At the vdW-DF-C09 level, monoclinic Al3YP3N [No. 8] shows a volume per atom of 19.7 Å³/atom.

According to HSE06, the neutral point defect V_Sn in rhombohedral SnGeSeTe [No. 160] (cell size N_atoms = 28) has a calculated largest energy gap near the Fermi level of 0.752 eV and a calculated E_LUMO − E_HOMO of 0.032 eV.

At the vdW-DF-C09 level, the trigonal MoSi3C4 (11-20) surface [No. 156] (7.8 Å thick film) shows a WF of 4.82 eV.

According to PBEsol, the tetragonal Al4Sr (100) surface [No. 139] (13.2 Å thick film) has an E_surf of 0.88 J/m2.